Simulation summary

We ran DFT (LDA) on the lithium barium tin oxide Li2BaSnO4 (space group I-42m) (remark: doubtful) and found that its directionally averaged hole effective mass (harmonic mean) is 1.308 mₑ. We ran rVV10 on C22H12N2O2S (space group P-1) and found that its lowest ω_opt(Γ) (< 0 if imaginary) is 31.75 cm-1.